A cobalt substitutional on boron in cubic BAs (lowest-energy structure taken separately for each charge) was studied in HSE06 (remark: it may have changed its form; not checked against measurements), where its transition level above the valence band top at -1% strain under uniaxial stress along [110] in the most favourable orientation (0/-1) equals 0.351 eV.
The arsenic vacancy in AlAs (lowest-energy structure taken separately for each charge) was studied in HSE06 (remark: it may have changed its form; not checked against measurements), where its transition level above the valence band top at -1% strain under uniaxial stress along [110] in the most favourable orientation (+1/-1) equals 1.169 eV.
Gold at a substitutional site in Si (lowest-energy structure taken separately for each charge) was studied in HSE06 (remark: the spin is unsure; it may have changed its form), where its transition level above the valence band top at -1% strain under uniaxial stress along [110] in the most favourable orientation (0/-1) equals 0.587 eV.
Fe on Si's site in 3C-SiC [F-43m] (in its lowest form at each charge) was studied in HSE06 (remark: it may have changed its form; not checked against measurements), where its transition level above the valence band top at -1% strain under uniaxial stress along [110] in the most favourable orientation (0/-1) equals 0.994 eV.